Computed values

optB88-vdW//rev-vdW-DF2 gives the loss of one F atom from adsorbed MoF5 to the Mo(110) surface, leaving MoF4* and F*, at a NH precoverage of 10.7 per nm² (simulation cell of 1.12 nm² in the surface plane) (remark: the same calculation in rev-vdW-DF2 missed its lab check on clean surfaces' barriers; the barrier may be too high, as the path starts above the reactants' lowest state; the saddle has no imaginary mode on a rigid slab; the layer rearranges into a higher form than its reference, and a lower one may exist) an energy of the activated complex relative to the reactant in the gas phase of -2.08 eV and a change in transition-state energy from the clean surface, with both energies relative to the gas of 1.92 eV.

r²SCAN+rVV10//rev-vdW-DF2 gives the surface step HCOOH* → HCO* + OH* on Ru (0001) precovered by 1.3 (Cp) per nm² (simulation cell of 1.59 nm² in the surface plane) (remark: the same calculation in rev-vdW-DF2 missed its lab check on clean surfaces' barriers; any barrier to entering the layer is left out) an energy of the activated complex relative to the reactant in the gas phase of -0.83 eV.

RPBE//rev-vdW-DF2 gives HCl* dissociation to Cl* + H* on Si-terminated tetragonal WSi2(112) at a preadsorbed Cl density of 8.0 nm⁻² (simulation cell of 1.24 nm² in the surface plane) (remark: the layer has a lower arrangement that the search missed; the surface itself rearranges; counts from the reactant's rearranged layer; may include a further rebuilding of the surface) an energy of the activated complex relative to the reactant in the gas phase of 1.02 eV and a change in transition-state energy from the clean surface, with both energies relative to the gas of 0.72 eV.

RPBE//rev-vdW-DF2 gives the reaction CH3OH* → CH2OH* + H* on Ir(111) precovered with 1.9 (MeCp) per nm² (1.61 nm² cell) (remark: any barrier to entering the layer is left out) an energy of the activated complex relative to the reactant in the gas phase of 1.11 eV.

r²SCAN+rVV10//rev-vdW-DF2 gives the reaction Rh(CH2CHCHCH2)(Cp)* → Rh(CH2CHCHCH)(Cp)* + H* on Rh(111) precovered with 7.6 CO per nm² (simulation cell of 1.57 nm² in the surface plane) (remark: the same calculation in rev-vdW-DF2 missed its lab check on clean surfaces' barriers; only an estimate, as no saddle converged; the slab's lower magnetic state isn't used) an energy of the activated complex relative to the reactant in the gas phase of -2.13 eV.

r²SCAN+rVV10//rev-vdW-DF2 gives the MoBr3–Br bond-breaking step MoBr4* → MoBr3* + Br* on Si-terminated t-MoSi2(112) with 4.0 N(CH3)2 nm⁻² preadsorbed (simulation cell of 1.24 nm² in the surface plane) (remark: the same calculation in rev-vdW-DF2 missed its lab check on clean surfaces' barriers; the surface itself rearranges; the layer rearranges into a higher form than its reference, and a lower one may exist; the path may rise further; only an estimate, as no saddle converged) an energy of the activated complex relative to the reactant in the gas phase of 0.30 eV.

RPBE//rev-vdW-DF2 predicts that Cl loss from Si2Cl6* to give SiCl2SiCl3* and Cl* on the Si-terminated (10-12) facet of TaSi2 already carrying 11.8 Si adatoms per nm² (simulation cell of 1.53 nm² in the surface plane) has an energy of the activated complex relative to the reactant in the gas phase of 1.57 eV and a change in transition-state energy from the clean surface, with both energies relative to the gas of 0.42 eV.

rev-vdW-DF2 predicts that SiHCl3* → SiHCl2* + Cl* on Mo3Si(110), Si-terminated, 3.7 PF3 nm⁻² precoverage (simulation cell of 1.35 nm² in the surface plane) (remark: this method missed its lab check on clean surfaces' barriers; a lower path, on which other bonds change too, may exist; any barrier to entering the layer is left out) has an energy of the activated complex relative to the reactant in the gas phase of 0.11 eV.

r²SCAN+rVV10//rev-vdW-DF2 predicts that the reaction TiCpCl3* → TiCl3* + (Cp)* on Al-terminated Al3Ti(110) precovered with 7.1 CH3 per nm² (simulation cell of 1.4 nm² in the surface plane) (remark: the same calculation in rev-vdW-DF2 missed its lab check on clean surfaces' barriers; the layer has a lower arrangement that the search missed; the program warned about an electronic state; the layer rearranges into a lower form than its reference; the search may have missed a lower arrangement of the layer; the layer is metastable; only an estimate, as no saddle converged) has an energy of the activated complex relative to the reactant in the gas phase of 3.04 eV.

RPBE//rev-vdW-DF2 predicts that the reaction Co(acac)3* → Co(acac)2* + acac* on Si-terminated CoSi2(111) precovered with 6.1 H per nm² (1.49 nm² cell, acac: acetylacetonate) (remark: DFT didn't follow the whole path) has an energy of the activated complex relative to the reactant in the gas phase of 2.10 eV.

optB88-vdW//rev-vdW-DF2 predicts that the reaction TaF5* → TaF4* + F* on Al-terminated Al3Ta(110) precovered with 17.2 H per nm² (1.4 nm² cell) (remark: the same calculation in rev-vdW-DF2 missed its lab check on clean surfaces' barriers; the surface itself rearranges; the search may have missed a lower arrangement of the layer; may include a further rebuilding of the surface; any barrier to entering the layer is left out) has an energy of the activated complex relative to the reactant in the gas phase of -0.83 eV.